DFT results

Formula; Space group; Theory; Result
Fe2ZnAl3; I4122, #98; r²SCAN; "spin-spiral energy gain over the lowest collinear state 0.0 meV per magnetic atom; turn angle per unit length of the magnetic spiral 0 ° per nm; angle away from parallel or antiparallel alignment for the spiral's nearest rotating spins 0.00 °; portion of the energy cost of twisting the magnetic order offset by frustrated couplings 85 %"
Mg2Zn2NiO5; R-3m, #166; r2SCAN+U; "spin-spiral energy gain over the lowest collinear state 1.1 meV per magnetic atom; turn angle per unit length of the magnetic spiral 257 ° per nm; spin-spiral period 14 angstrom; angle away from parallel or antiparallel alignment for the spiral's nearest rotating spins 77 °"
ZnReCl6; P-31c; r2SCAN+rVV10; "spin-spiral energy gain over the lowest collinear state 1.4 meV per magnetic atom; turn angle per unit length of the magnetic spiral 392 ° per nm; spin-spiral period 9 angstrom; angle away from parallel or antiparallel alignment for the spiral's nearest rotating spins 60 °"
Mn2Co3; R-3m, #166; r²SCAN; "spin-spiral energy gain over the lowest collinear state 0.0 meV per magnetic atom; turn angle per unit length of the magnetic spiral 0 ° per nm; angle away from parallel or antiparallel alignment for the spiral's nearest rotating spins 0.00 °; portion of the energy cost of twisting the magnetic order offset by frustrated couplings 10 %"
FeCrO3; R-3, #148; r2SCAN+U; "spin-spiral energy gain over the lowest collinear state 0.0 meV per magnetic atom; turn angle per unit length of the magnetic spiral 0 ° per nm; angle away from parallel or antiparallel alignment for the spiral's nearest rotating spins 0.00 °; portion of the energy cost of twisting the magnetic order offset by frustrated couplings 0.00 %"
Ti5MnSb2; I4/mcm, #140; r²SCAN; "spin-spiral energy gain over the lowest collinear state 0.0 meV per magnetic atom; turn angle per unit length of the magnetic spiral 0 ° per nm; angle away from parallel or antiparallel alignment for the spiral's nearest rotating spins 0.00 °"
1T-Li2NiO2; -; r2SCAN+U; "spin-spiral energy gain over the lowest collinear state 0.0 meV per magnetic atom; turn angle per unit length of the magnetic spiral 0 ° per nm; angle away from parallel or antiparallel alignment for the spiral's nearest rotating spins 0.00 °"
MnCoAl2; R-3m; r²SCAN; "spin-spiral energy gain over the lowest collinear state 0.0 meV per magnetic atom; turn angle per unit length of the magnetic spiral 0 ° per nm; angle away from parallel or antiparallel alignment for the spiral's nearest rotating spins 0.00 °"